- cubic In3AlAs4 (P-43m), W_i, ordered phase of the alloy: r2SCAN+rVV10 (remark: this charge state isn't settled) shortest W–As bond length, q = +4 2.50 Å, shortest W–As bond length, q = +2 2.53 Å
- cubic aluminium arsenide, W_Al: DD-RSH-CAM shortest W–As bond length, q = +1 2.47 Å, Δr(W) from the lattice site, q = +1 0.06 Å, shortest W–As bond length, q = 0 2.49 Å, Δr(W) from the lattice site, q = 0 0.06 Å, shortest W–As bond length, q = -1 2.51 Å, Δr(W) from the lattice site, q = -1 0.00 Å